Calculated properties

| formula | space group | system | method | remark | result |
|---|---|---|---|---|---|
| clean Ni(111) | - | Co atom (in C6H5CoO; bonded to 6 C, and to 2 Ni of the surface) of the adsorbed product of the step CoCp(CO)2 → Co(C5H5)(CO)* + CO*, coverage 1.20 per nm² | PBEsol ΔSCF on r2SCAN+rVV10 geometries | not checked against measurements; the product may have lower forms; about the mean of a spin-split line; less sure for a transition metal in a compound | core-level Co 2p3/2 binding-energy shift (relative to Co bonded to 7 C in gaseous CoCp(CO)2, after adding the adsorbate-free surface's work function) -2.49 eV |
| BAs | F-43m | in shear on (110) along [1-10], other stresses relaxed | DFT (r2SCAN) | - | shear stress (true) at 21% applied shear strain 19.6 GPa; shear stress (true) at 24.5% applied shear strain 21.4 GPa; shear stress (true) at 28% applied shear strain 22.8 GPa; shear stress (true) at 31.5% applied shear strain 24.0 GPa; shear stress (true) at 35% applied shear strain 24.8 GPa; shear stress (true) at 38.5% applied shear strain 25.5 GPa |
| gas-phase metathesis of VCl₄ with SiH₃N(CH₃)₂ to form V(N(CH₃)₂)Cl₃ and SiH₃Cl | - | - | PBE0-D3(BJ)//ωB97X-D3(BJ) | not checked against measurements | enthalpy of reaction at 298 K -58.2 kJ/mol |
| monoclinic Hf₀.₅Zr₀.₅O₂ of space group P21/c doped with La at a 6.25% cation-site fraction and Cl at a 3.12% anion-site fraction | - | stress-free, one quasi-random Hf15Zr15La2O62Cl2 cell | DFT (r2SCAN) | not checked against measurements | smallest pseudocubic lattice constant 5.179 Å; second-longest pseudocubic lattice parameter 5.300 Å; pseudocubic long-axis length 5.314 Å |
| elementary step Al(C₂H₅)I* → Al(C₂H₅)* + I* on the Al/Cu-terminated η2-CuAl(001) surface, with cell axes ordered b < c < a | - | - | r2SCAN+rVV10//rev-vdW-DF2 | this method puts whole depositions too far uphill | energy of reaction with all species adsorbed separately 0.08 eV |
| Si₃N₄/Al₀.₂₅Ga₀.₇₅N (polar faces) | - | Al atom (bonded to 1 H at 1.75 Å and 4 N at 1.93 to 2.00 Å; bonded to the added H; 3.2 Å into the Al0.25Ga0.75N from the interface at the metal face (0001) of Al0.25Ga0.75N) at interstitial H (charge -1; 2.6 Å into the Al0.25Ga0.75N from the interface at the metal face (0001) of Al0.25Ga0.75N) in a stack | PBEsol ΔSCF on HSE06 geometries | atoms' shifts narrowly missed their lab check; one small model of the interface; the frozen core made Al's shifts 12% off in test molecules | E_B(Al 2p, with defect) − E_B(Al 2p, same atom without defect) -0.66 eV; contribution of initial-state effects to the aluminum 2p XPS shift compared with the same atom without the defect -0.58 eV; contribution of final-state screening to the aluminum 2p XPS shift compared with the same atom without the defect -0.08 eV |
| 2H-tungsten diselenide | - | substitutional Ta impurity at the W site adjacent to interstitial H, 2H polytype, at the measured lattice, charge 0, atom: Se with 2 W at 2.54 Å and 1 Ta at 2.55 Å, 2.5 Å from the defect | PBEsol ΔSCF on r2SCAN geometries | such values missed their lab check, which had only other elements | Se 3d core-electron binding energy shift (ΔCEBE) relative to the pristine lattice -0.21 eV |
| otherwise clean GaAs(001)-β2(2×4) | - | reaction C(CH3)3* → H* + CH2C(CH3)2(g) (β-hydride elimination; the group's β H atom goes to the Ga atom that bore the alkyl) at a threefold atom at the trench's edge and the dimer atom that it bears (Ga-C(CH3)3 and bare As), 2.55 nm² cell | r2SCAN+rVV10 | not checked against measurements | E_rxn to fully separated products 1.35 eV; reaction energy, final state = products on the surface before desorption 0.94 eV; energy required to desorb the gaseous product 0.41 eV |
| Si–Si backbond rupture by HF in an aqueous medium at a Si(100) site modeled as SiH₂-Si on an edge of a Si10 cage with H termination | - | 3 further explicit waters, etchant at 1 mol/L, associative path | ωB97M-V/SMD//B3LYP-D4 | this method missed its lab check | G(reactant complex) − G(separated reactants) at 25 °C 26.7 kJ/mol; G_rel of the 1st intermediate (adduct, T = 25 °C, referenced to separated reactants) 77.5 kJ/mol; relative free energy of the bond-cleaved second intermediate bearing a new group on its center (25 °C, sum of isolated reactants set to zero) 92.6 kJ/mol; G(product complex) − G(separated reactants) at 25 °C -29.7 kJ/mol |
| one N atom replacing one O atom in amorphous Ga-Zn oxide (Ga:Zn atomic ratio 1:1) | - | at an O site originally bonded to Ga at 1.85 Å, Ga at 1.89 Å, Zn at 1.97 Å | DFT (r2SCAN) | a learned potential made the glass; not checked against measurements, and a related check on crystals missed; one site in one model; includes a lasting rearrangement of the glass | (+1/−1) transition level above the valence band 0.18 eV |
| bond-breaking step MoO₂F₂* → MoO₂F* + fluorine adatom on molybdenum (110) with a preadsorbed CH₃ density of 7.1 nm⁻² | - | 1.12 nm² cell | rev-vdW-DF2 | this method missed its lab check on clean surfaces' barriers; the barrier may be too high, as the path starts above the reactants' lowest state; the saddle has no imaginary mode on a rigid slab | E_a from the adsorbed reactant 1.01 eV; energy of the activated complex relative to the reactant in the gas phase -2.02 eV; ΔΔE_TS (covered − clean, each vs. gas phase) 1.59 eV |
| the gas-phase protolysis Pt(MeCp)(CH3)3 + CH3C(O)OH → Pt(CH3C(O)O)(CH3)3 + MeCpH | - | MeCpH: 1-methylcyclopentadiene | ωB97M-V//ωB97X-D3(BJ) | this method missed its lab check on transition metals' reaction enthalpies | enthalpy of reaction at 298 K 51.9 kJ/mol; ΔG_rxn (100 °C, 1 bar) 47.2 kJ/mol; ΔG_rxn (200 °C, 1 bar) 45.7 kJ/mol; ΔG_rxn (300 °C, 1 bar) 44.1 kJ/mol; ΔG_rxn (400 °C, 1 bar) 42.6 kJ/mol |
| rutile titanium dioxide | - | substitutional W impurity at the Ti site, net spin 0 μB at charge +2 and 1 μB at charge +1 | HSE06 + one-dimensional multiphonon theory | depends on the cell's size; from an extrapolated curve; other routes probably dominate; such values missed their lab check badly, and real capture can be far faster | direct multiphonon-emission cross section for conduction-band electron capture at 300 K, q = +2 1e-15 cm²; direct multiphonon-emission cross section for conduction-band electron capture at 150 K, q = +2 3.4e-16 cm²; direct multiphonon-emission cross section for conduction-band electron capture at 450 K, q = +2 1.7e-15 cm²; direct multiphonon electron capture coefficient at 300 K for the defect in charge state +2 1.3e-08 cm³/s; E_σ for electron capture near 300 K, initial charge state q = +2 0.04 eV |
| magnesium oxide (MgO) | Fm-3m | substitutional F impurity at the O site adjacent to a Mg monovacancy, charge +1, spin 1, about Cs symmetry, nucleus: O with 5 Mg at 2.12 to 2.23 Å, with the most spin | hybrid DFT (HSE06) | HSE06, which gave the structure, may spread the hole too far | ¹⁷O isotropic hyperfine coupling constant -22.9 MHz; uniaxial hyperfine constant b of the oxygen-17 nucleus (A∥ = a + 2b) -56.6 MHz; C_Q(¹⁷O) -14.3 MHz; nuclear quadrupole coupling asymmetry η 0.02; site spin magnetisation (Voronoi-cell integration) 0.767 electrons; integrated s spin density inside the atomic PAW sphere 0.012 electrons |
| AuAl2 | Fm-3m | dissolved Li, rich limits set by the pure elements or spontaneous vacancies, ignoring other compounds | DFT (r2SCAN) | this method missed its lab check | activation energy for Al-vacancy-mediated diffusion at equilibrium under Au-rich conditions, referenced to the most stable site 2.21 eV; Q (V_Al mechanism, equilibrium, Al-rich, from the most stable site) 2.94 eV |
| SiO₂(101) (α-cristobalite, 4.9 single silanols/nm²) | - | band of the Si-O stretch of OH bonded to Hf and Si (one mode per cell) at the reacting site before the step Hf-O-H* + SiMe3(NMe2) → Hf-O-SiMe3* + HNMe2 (earlier: HfCl4 binds at O-H and loses Cl as HCl, then H2O replaces the grafted group's Cl with OH, releasing HCl (three times)), 1.6 nm² cell | DFT (PBEsol) | not checked against measurements | absolute IR intensity A per cell (E-field perpendicular to the surface) 33 km/mol |
| TiN(111) with a full next-N-site layer of O, one in three of them bearing H | - | band of the Si-O stretch of O bonded to Si and three Ti (mixed with the symmetric Ti-O stretch of O bonded to Si and three Ti; one mode per cell) at the reacting site after the step O-H* + SiMe3(NMe2) → O-SiMe3* + HNMe2, 0.9 nm² cell | r2SCAN+rVV10 | such values missed their lab check in r2SCAN+rVV10; an idealized termination; the product may have lower forms | harmonic vibrational wavenumber ν̃ 744 cm^-1 |
| interstitial O in amorphous InGaZnO4 of low density (5.53 g/cm³) | - | at a site where it rests at charge 0 as a peroxide ion, with O bonded to Zn at 1.96 Å, In at 2.13 Å, and O bonded to In at 2.18 Å, In at 2.24 Å, In at 2.33 Å | hybrid DFT (HSE06) | a learned potential made the glass; not checked against measurements, and a related check on crystals missed; the RPA puts such levels lower in energy; one site in one model; includes a lasting rearrangement of the glass | (0/−2) transition level below the conduction band 0.91 eV |
| wurtzite zinc oxide | - | substitutional Ag impurity at the Zn site adjacent to interstitial H, charge +1, spin 1/2, about Cs symmetry, nucleus: O with 4 Zn at 1.99 to 2.00 Å, 2.99 Å from the atom with the most spin | hybrid DFT (HSE06) | sensitive to the k-mesh | ¹⁷O isotropic hyperfine coupling constant -3.75 MHz; uniaxial hyperfine constant b of the oxygen-17 nucleus (A∥ = a + 2b) -1.72 MHz; C_Q(¹⁷O) -0.64 MHz; nuclear quadrupole coupling asymmetry η 0.88; site spin magnetisation (Voronoi-cell integration) 0.009 electrons; integrated s spin density inside the atomic PAW sphere 0.001 electrons |
| corundum (alumina) | - | substitutional C impurity at the O site adjacent to a substitutional C impurity at the O site, charge +1, spin 1/2, about C1 symmetry, nucleus: C with 1 C at 1.32 Å and 3 Al at 2.04 to 2.10 Å, part of the defect, 1.32 Å from the atom with the most spin | DD-PBE0 on HSE06 geometries | - | isotropic ¹³C hyperfine coupling constant -6.57 MHz; dipolar ¹³C hyperfine coupling constant T (A∥ = a_iso + 2T) 30.8 MHz; site spin magnetisation (Voronoi-cell integration) 0.283 electrons |
| amorphous In-Ga-Zn oxide (In:Ga:Zn = 5:1:3) | - | Zn atom (bonded to 3 O and 1 H; to 4 O without the defect; 1.78 Å from the defect) at an O vacancy with one H 3.8 Å away (charge -1; as H on metal; the missing O was bonded to 1 Ga and 2 Zn; the metals nearest to the vacant site are In at 1.6 Å, In at 1.8 Å, Zn at 1.9 Å, Zn at 3.5 Å and In at 3.6 Å) | HSE06 on r2SCAN geometries | such values missed their lab check; a learned potential made the glass; it may ionize in a larger cell; metals trap two of the electrons, and in HSE06 such forms are almost never as stable as charge +1 | ⁶⁷Zn quadrupole coupling constant (C_Q) -26.5 MHz |
| HfZrO4 | Pc | Al on Zr's site next to Y on Zr's site, an ordered alloy, in its lowest form at each charge | hybrid DFT (HSE06) | the pair may not be bound; its two charges lie on unlike sites or axes; not checked against measurements | ε(0/-2) − E_VBM at ΔV/V = -1.5% (hydrostatic) 1.450 eV; ε(0/-2) − E_VBM at ΔV/V = +1.5% (hydrostatic) 1.486 eV; (0/-2) charge transition level above the VBM at -2% biaxial strain in the (001) plane 1.471 eV; (0/-2) charge transition level above the VBM at +2% biaxial strain in the (001) plane 1.469 eV; (0/-2) charge transition level above the VBM at -1% strain under uniaxial stress along [100] 1.464 eV; (0/-2) charge transition level above the VBM at +1% strain under uniaxial stress along [100] 1.467 eV |
| wurtzite GaN with Be on 4.17% of the cation sites and Si on 4.17% of the cation sites | - | stress-free, one quasi-random Ga44Be2Si2N48 cell | r2SCAN+rVV10 | not checked against measurements | static dielectric constant perpendicular to c at fixed strain 9.59; static dielectric tensor component ε_33 at fixed strain 10.60 |
| α-quartz germanium dioxide | - | Ge monovacancy, net spin 0 μB at charge -2 and 1 μB at charge -3, in a metastable form at charge -2 | DD-r2SCAN | a lower electronic state was found; one charge is never the lowest (negative U); an unsure charge correction; one vibration describes it poorly; such values missed their lab check | S (q = -2, from the q = -3 geometry) 100; ħΩ (charge -2, -2/-3 configuration coordinate) 53 meV; ħΩ (charge -3, -2/-3 configuration coordinate) 21 meV |
| 4-atom Bi cluster on Ru(0001) covered by a full monolayer of H in fcc hollow sites | - | lowest form found, unreacted with the surface | DFT (PBEsol) | the same calculation in r2SCAN+rVV10 missed its lab check; includes the adatoms' reaction with the surface's H | E_b/n relative to isolated adatoms (positive = attractive) -0.14 eV; detachment energy of one atom to an isolated adatom -0.31 eV |
| elementary step H₂O₂* → OOH* + H* on the Ir(111) surface precovered by 2.5 Me-amd nm⁻² | - | 1.61 nm² cell, Me-amd: N,N'-dimethylacetamidinate | rev-vdW-DF2 | this method missed its lab check on clean surfaces' barriers; it binds differently on the clean surface; the clean surface's cell may differ in width | ΔΔE_TS (covered − clean, each vs. gas phase) -0.35 eV |
| HfO₂(-111) (monoclinic, hydroxylated, terminal OH 2.3/nm², bridging OH 2.3/nm²) | - | band of the Si-O stretch of O bonded to three Hf and Si (one mode per cell) at the reacting site after the step O-H* + SiCl4 → O-SiCl3* + HCl, 1.3 nm² cell | r2SCAN+rVV10 | the product may have lower forms | avg. bond length (stretching bonds) 1.810 Å; Cartesian force constant of the bonded pair projected onto the bond axis 5.0 eV/Å²; contribution of the assigned motion to the band 55 % |
| cubic indium oxide | - | substitutional Mo impurity at the In site adjacent to interstitial F, charge 0, spin 1, on the In site with 6 O at a mean 2.19 Å, about C1 symmetry, nucleus: In with 6 O at 2.13 to 2.23 Å, 3.4 Å from the atom with the most spin | PBEsol on HSE06 geometries | - | indium-115 quadrupole coupling constant eQV_zz/h 115 MHz; site spin magnetisation (Voronoi-cell integration) 0.009 electrons |
| amorphous In-Zn oxide (In:Zn = 1:2) | - | O atom (bonded to 3 In and 1 Zn; 3.09 Å from the defect) at an O vacancy (charge 0; the missing O was bonded to 1 In and 3 Zn; nearest metals Zn at 1.7 Å, Zn at 1.8 Å, In at 2.2 Å, Zn at 2.7 Å and In at 3.0 Å) | DFT (r2SCAN) | not checked against measurements; a learned potential made the glass; it may ionize in a larger cell; includes a lasting rearrangement of the glass; with the core hole its sign may differ | initial-state chemical shift of the O 1s binding energy from its mean in the defect-free film 0.09 eV; initial-state O 1s core-level shift (CLS) from the same atom's binding energy in the pristine structure 0.16 eV |
| clean Al(111) | - | ordered monolayer of the alkyne C20H38 (R-C≡CH → RCC* + ½ H2, R = octadecyl), 3.63 molecules per nm², 1 per cell | BEEF-vdW on rev-vdW-DF2 geometries | not checked against measurements; a thicker slab binds a little more weakly | ΔE_rxn per molecule (vs uncoated surface + gas, negative if favourable) -1.66 eV |
| amorphous-phase Ga₂O₃ | - | O atom (bonded to 3 Ga; 3.12 Å from the defect) (the higher in shift of 2 such) at an O vacancy (charge +2; the missing O was bonded to 3 Ga; nearest metals Ga at 1.7 Å, Ga at 2.0 Å, Ga at 2.8 Å, Ga at 3.3 Å and Ga at 3.3 Å) | DFT (r2SCAN) | not checked against measurements; a learned potential made the glass; includes a lasting rearrangement of the glass; without the cell's charged background, about 0.2 eV higher per unit of positive charge; with the core hole its sign may differ | initial-state chemical shift of the O 1s binding energy from its mean in the defect-free film 0.34 eV; initial-state O 1s core-level shift (CLS) from the same atom's binding energy in the pristine structure 0.16 eV |
| Al(Me-amd)(CH3)2 adsorbed on Rh(111) | - | Me-amd: N,N'-dimethylacetamidinate | rev-vdW-DF2 | this method missed its lab check on binding energies; some starts fell apart, so it may be short-lived | free energy of adsorption with harmonic vibrational contributions at 400 °C and 10 Pa -0.13 eV |